Computed values

formula & symmetry & theory & remark & result \\
\hline
Hf7TiO16 & P-1 & hybrid DFT (HSE06) & - & heat of formation -3.6 eV/atom \\
rhombohedral Sr$_{4}$Se$_{3}$ & No. 166 & r²SCAN+rVV10 & - & spin polarization of the current (negative for minority spin) 0.00 %; root mean square Fermi velocity 2.78 10⁵ m/s; smallest principal plasma frequency 0.51 eV; ρλ 119.9 10⁻¹⁶ Ω m²; resistivity times electron mean free path along the axis where the product is smallest 86.6 10⁻¹⁶ Ω m²; ρλ along the worst axis 517.0 10⁻¹⁶ Ω m² \\
triclinic ZnNi$_{9}$O$_{10}$ & No. 2 & Boltzmann equation in r²SCAN+U & without scattering by spins & ratio of κ$_{ph}$ along the most conductive direction to that along the least conductive (300 K, Boltzmann equation, r²SCAN+U) 1.13; κ$_{lat}$ along the lowest-conductivity axis (T = 300 K, BTE, r²SCAN+U) 19.70 W m-1 K-1; r2SCAN+U direction-averaged lattice thermal conductivity κ$_{L}$ at 300 K 21.05 W m-1 K-1 \\
monoclinic Sr$_{5}$Ta$_{2}$O$_{10}$ & No. 4 & r²SCANh & - & heat of formation -3.2 eV/atom \\
tetragonal Nb$_{2}$OsH$_{2}$ & No. 139 & DFT (r2SCAN) & - & density ρ 11.30 g/cm³; E$_{compound}$ − E$_{competing}$ phases -18 meV per atom; cohesive energy per atom 5.41 eV/atom; D(E$_{F}$) 0.71 per eV per atom \\
TlP & F-43m & DFT (r2SCAN) & - & cutoff MFP giving half of the total lattice thermal conductivity at 300 K by the BTE with the r2SCAN meta-GGA 641.1 nm; τ$_{4ph}$⁻¹/τ$_{tot}$⁻¹ for heat-carrying modes (r2SCAN-BTE, T = 300 K) 38.0 % \\
Ba3CdNb2O9 & P-3m1 & DFT (r2SCAN) & - & static k value 78 \\
CuGeON & Pmc21 & an optimally tuned hybrid with spin-orbit coupling & - & calculated band-gap energy 2.9 eV \\